First-principles data

Crystal & Space group & Theory & Remark & Result \\
\hline
monoclinic CrFeN$_{4}$ScY & #11 & r²SCAN & - & largest atomic moment 2.96 μB; magnetisation 0.00 T; lead of parallel spins over the best other order -238 meV per magnetic atom \\
cubic AlFe$_{4}$GeO$_{8}$ & #198 & r²SCAN & - & largest atomic moment 3.59 μB; magnetisation 1.38 T; lead of parallel spins over the best other order 5 meV per magnetic atom \\
tetragonal Ga$_{2}$MnO$_{6}$Sr & #88 & r2SCAN+U & the magnetic order is undecided & largest atomic moment 2.63 μB; magnetisation 0.26 T; lead of parallel spins over the best other order 0.0 meV per magnetic atom \\
Ti7MnAl24 & P4/mmm & r²SCAN & - & largest atomic moment 3.11 μB; magnetisation 0.00 T; size of the spin polarisation at Fermi level 0.00 %; lead of parallel spins over the best other order -27 meV per magnetic atom \\
monoclinic As$_{4}$Ca$_{3}$Fe$_{2}$Pd$_{2}$ & #12 & r²SCAN & - & largest atomic moment 2.96 μB; magnetisation 0.00 T; size of the spin polarisation at Fermi level 0.00 %; lead of parallel spins over the best other order -47 meV per magnetic atom \\
triclinic Ba$_{2}$Mn$_{2}$O$_{11}$Sm$_{2}$TiZn & #1 & r2SCANh & 4f moments left out & largest atomic moment 3.22 μB; magnetisation 0.19 T; lead of parallel spins over the best other order -53 meV per magnetic atom \\
monoclinic Fe$_{8}$Mn$_{3}$O$_{16}$ & #3 & r2SCAN+U & - & largest atomic moment 4.07 μB; magnetisation 0.51 T; lead of parallel spins over the best other order -248 meV per magnetic atom \\
monoclinic Co$_{4}$La$_{15}$Li$_{4}$O$_{32}$Sr & #5 & r2SCAN+U & - & largest atomic moment 1.70 μB; magnetisation 0.00 T; lead of parallel spins over the best other order -5 meV per magnetic atom \\
orthorhombic In$_{3}$MoO$_{6}$ & #73 & r2SCAN+U & - & largest atomic moment 1.78 μB; magnetisation 0.00 T; lead of parallel spins over the best other order -5 meV per magnetic atom \\
orthorhombic B$_{3}$BiSc$_{4}$ & #65 & r²SCAN & the magnetic order is undecided & largest atomic moment 0.18 μB; magnetisation 0.09 T; size of the spin polarisation at Fermi level 14 % \\
Co2Fe4O9 & P-3c1 & r²SCAN & - & largest atomic moment 3.70 μB; magnetisation 0.00 T; lead of parallel spins over the best other order -264 meV per magnetic atom \\
Mn6FeIr4Ga & I-4m2 & r²SCAN & - & largest atomic moment 3.72 μB; magnetisation 0.27 T; size of the spin polarisation at Fermi level 21 %; lead of parallel spins over the best other order -415 meV per magnetic atom \\